DFT results

baddeleyite-type hafnia, hafnium vacancy defect, net spin 1 μB at charge -1 and 0 μB at charge -2, in a metastable form at charge -2 by HSE06 + one-dimensional multiphonon theory (remark: one charge is never the lowest (negative U); one vibration describes it poorly; depends on where the coupling is taken; such values missed their lab check badly, and real capture can be far faster) → direct multiphonon capture cross-section at 300 K (electron capture at charge -1) 1.3e-20 cm², direct multiphonon capture cross-section at 150 K (electron capture at charge -1) 3.5e-22 cm², direct multiphonon capture cross-section at 450 K (electron capture at charge -1) 1.5e-19 cm², direct multiphonon capture coefficient at 300 K (electron capture at charge -1) 1.2e-13 cm³/s, activation energy of the capture cross-section near 300 K (electron capture at charge -1) 0.15 eV
tantalum in #229, free-standing 0.7 nm thick (110) film, 3 atomic layers, with 6.5 N atoms/nm² adsorbed in an ordered layer on the top face by r²SCAN → relaxed interlayer spacing (layers 1 and 2 from the top) 2.358 Å, relaxed interlayer spacing (layers 2 and 3 from the top) 2.229 Å
transition state for gas-phase ligand exchange between Ga(CH₃)₃ and SiH₂I₂ to give Ga(CH₃)₂I and SiH₂ICH₃, singlet path by ωB97X-D3(BJ) → magnitude of the imaginary frequency 122 cm-1, total Hirshfeld charge on the first reactant's atoms 0.16 e
gas-phase dissociation Hf(NMe2)(OH) → Hf(OH) + NMe2 by PBE0-D3(BJ)//ωB97X-D3(BJ) (remark: not checked against measurements) → bond dissociation energy at 0 K 3.81 eV